Compound	Space group	Case	Functional	Computed band gap [eV]
In₃AlP₂As₂	Pmm2, #25	Pmm2 ordering	GLLB-SC	1.3